According to DD-PBE0 on HSE06 geometries, As at a substitutional site paired with an interstitial C atom in c-silicon (charge 0, spin 1/2, about Cs symmetry, nucleus: Si with 4 Si at 2.32 to 2.36 Å, 3.32 Å from the atom with the most spin, mean of 2 alike) (remark: sensitive to the k-mesh) has a N↑ − N↓ in the atom's Voronoi cell of 0.035 electrons.